Within DFT (r2SCAN), tetragonal Sn$_2$ZnSc in P4/mmm, No. 123 is found to have a field gradient Vzz (Sc) of -0.14 ×10²¹ V/m², a field gradient's asymmetry (Sc) of 0.00, a quadrupole coupling size (Sc) of 0.759 MHz, a highest NQR line (Sc) of 0.163 MHz, a field gradient Vzz (Zn) of 2.12 ×10²¹ V/m² and a field gradient's asymmetry (Zn) of 0.00. Within r2SCAN+U, hexagonal Fe$_2$BaO$_4$ in P6$_3$22, No. 182 is found to have a gap slope with pressure of 5.8 meV/GPa, a calculated gap slope with log volume of -0.45 eV, a calculated least direct gap slope with log volume of 0.03 eV, a log moment slope with log volume of 0.11 and a hydrostatic bulk modulus of 76.6 GPa.